First-principles data

RuAl [Pm-3m], on the lattice of RuSi | vdW-DF-cx (remark: without LO-TO splitting) | top optical phonon: 362 cm⁻¹
cubic AuY [Pm$\bar{3}$m], on the lattice of ScAu | DFT-PBEsol | density of states within about 0.2 eV of the Fermi level: 0.629 states/eV per atom | mean Fermi velocity: 6.554 10⁵ m/s